First-principles data

optB88-vdW//r²SCAN+rVV10 predicts that the reaction Ru(cymene)(chd) → Ru(cymene)* + chd (with further changes of bonds; Ru(cymene)(chd) = (1,3-cyclohexadiene)(p-cymene)ruthenium) on TiN(111) surface with a full O monolayer at bulk-continuation N sites, one in three O present as O-H (0.93 nm² periodic slab model) (remark: r2SCAN+rVV10 missed its lab check on barriers; crowded by its periodic images; other bonds change too) has an activation barrier (from the adsorbed state) of 1.82 eV and a transition-state energy (relative to the separated reactants) of 0.29 eV.